Computed values

When monoclinic YLuCl$_{6}$ (#5) is calculated with HSE06, the calculated band gap is 6.00 eV.